Calculated properties

3C-aluminum nitride | a search for surface states (r²SCAN) | calculated intrusion of empty surface bands into the bulk gap 0.05 eV | calculated extension of filled surface states into the gap from the valence band edge 0.55 eV | calculated combined extension of occupied and unoccupied surface states into the gap 0.61 eV
perovskite lanthanum lutetium oxide | a search for surface states (r²SCAN) (remark: may differ on a face or cut of like energy) | calculated intrusion of empty surface bands into the bulk gap 0.94 eV | calculated extension of filled surface states into the gap from the valence band edge 0.12 eV | calculated combined extension of occupied and unoccupied surface states into the gap 1.06 eV
zinc metagermanate ilmenite | a search for surface states (r²SCAN) | calculated intrusion of empty surface bands into the bulk gap 0.00 eV | calculated extension of filled surface states into the gap from the valence band edge 0.01 eV | calculated combined extension of occupied and unoccupied surface states into the gap 0.01 eV
AgMg2InS4 (Cm) | a search for surface states (r²SCAN+rVV10) (remark: may differ on a face or cut of like energy) | calculated intrusion of empty surface bands into the bulk gap 0.00 eV | calculated extension of filled surface states into the gap from the valence band edge 0.00 eV | calculated combined extension of occupied and unoccupied surface states into the gap 0.00 eV